Calculated properties

formula; case; theory; remark; result
amorphous InGaZnO4 (cooled at 270 K/ps); O atom (neighbours Zn at 2.00 Å (which has 4 O), In at 2.10 Å (6 O), In at 2.22 Å (6 O), In at 2.22 Å (6 O)), defect-free, quenched sample 6; r2SCAN ΔSCF; "not checked against measurements; a learned potential made the glass"; E_B(O 1s) − ⟨E_B(O 1s, defect-free film)⟩ -0.36 eV
low-cristobalite SiO2 (101) facet terminated by single silanols at 4.9/nm²; "O atom (in C8H11O2Si; bonded to C and Si; accepting an H bond from O; one of 2 alike) of the adsorbed product of the step O-H* + SiPh(OMe)3 → O-SiPh(OMe)2* + MeOH, adsorbed at an areal density of 0.61/nm²"; PBEsol ΔSCF on r2SCAN+rVV10 geometries; "not checked against measurements; the product may have lower forms"; core-level O 1s binding-energy shift (relative to O bonded to C and Si in gaseous SiPh(OMe)3) 0.43 eV